Simulation summary

r2SCAN+rVV10 run on clean C54 TiSi2(001) surface, surface Ti atom (bonded to 8 Si, and to S of the adsorbate; level with the adsorbate-free surface's top heavy atom) beside intact adsorbed MeSH, coverage = 0.64/nm2 (remark: the thin slab distorts; the surface is metastable, as it has a lower form) finished: shortest bond length Ti-Si = 2.56 Å, longest bond length Ti-Si = 2.89 Å, bond length Ti-S (to the adsorbate) = 2.57 Å